Computed values

| formula | space group | method | birefringence | refractive index |
|---|---|---|---|---|
| HfBa2Te2Se2 | Pnma | r2SCAN, of the electrons alone, at long wavelengths | 0.138 | 2.430 |